{"compound": "CdZn2SSe2(010) surface", "space_group": "#8", "system": "6.1 Å thick film", "method": "PBE", "⟨dNN⟩ [Å]": 2.393, "slab thickness d between the centres of the outermost atoms [Å]": 4.583, "closest atom–atom distance [Å]": 2.283}
{"compound": "calcium diantimonide", "system": "(010)-oriented film, thickness ≈ 9 Å, Eu substituted for the outermost Ca", "method": "PBE", "⟨dNN⟩ [Å]": 3.022, "thickness t measured between outermost atomic centres [Å]": 6.623, "nearest-neighbour separation between a substitutional atom and the host film [Å]": 3.263}
{"compound": "platinum disulfide", "space_group": "#164", "system": "isolated sheet, 2 ML", "method": "PBE+D3(BJ)", "⟨dNN⟩ [Å]": 2.388, "thickness t measured between outermost atomic centres [Å]": 7.252, "average spacing between neighboring layers [Å]": 4.791}
{"compound": "KO4I", "space_group": "I41/a", "system": "(001) surface, 6.5 Å film", "method": "PBE", "⟨dNN⟩ [Å]": 1.976, "slab thickness d between the centres of the outermost atoms [Å]": 5.240, "closest atom–atom distance [Å]": 1.794}
{"compound": "Zn2Al5", "space_group": "C2/m", "system": "(100) surface, 9.4 Å film", "method": "PBE", "⟨dNN⟩ [Å]": 2.735, "slab thickness d between the centres of the outermost atoms [Å]": 8.566, "closest atom–atom distance [Å]": 2.688}
{"compound": "indium arsenide", "system": "(110)-oriented film, thickness ≈ 9 Å, P substituted for the outermost As", "method": "PBE", "⟨dNN⟩ [Å]": 2.599, "thickness t measured between outermost atomic centres [Å]": 6.820, "nearest-neighbour separation between a substitutional atom and the host film [Å]": 2.581}
{"compound": "CaF2-type cobalt disilicide(110) surface", "system": "9.4 Å thick film", "method": "PBEsol", "⟨dNN⟩ [Å]": 2.285, "slab thickness d between the centres of the outermost atoms [Å]": 7.515, "closest atom–atom distance [Å]": 2.280}
{"compound": "calcium chloride(110) surface", "space_group": "#225", "system": "11.7 Å thick film", "method": "PBEsol", "⟨dNN⟩ [Å]": 2.785, "slab thickness d between the centres of the outermost atoms [Å]": 9.536, "closest atom–atom distance [Å]": 2.691}
{"compound": "SnPtS3Se", "space_group": "#6", "system": "isolated sheet, 2 ML", "method": "PBE+D3(BJ)", "⟨dNN⟩ [Å]": 2.446, "thickness t measured between outermost atomic centres [Å]": 8.223, "average spacing between neighboring layers [Å]": 5.406}
{"compound": "In2GaAsSb2(11-20) surface", "space_group": "#156", "system": "9.0 Å thick film", "method": "PBE", "⟨dNN⟩ [Å]": 2.666, "slab thickness d between the centres of the outermost atoms [Å]": 7.746, "closest atom–atom distance [Å]": 2.462}
{"compound": "ZrTiGe2Si2(100) surface", "space_group": "#5", "system": "6.6 Å thick film", "method": "PBEsol", "⟨dNN⟩ [Å]": 2.598, "slab thickness d between the centres of the outermost atoms [Å]": 4.531, "closest atom–atom distance [Å]": 2.506}
{"compound": "CsNaAu2", "space_group": "P4/mmm", "system": "(110) surface, 5.6 Å film", "method": "PBE", "⟨dNN⟩ [Å]": 3.145, "slab thickness d between the centres of the outermost atoms [Å]": 3.307, "closest atom–atom distance [Å]": 2.948}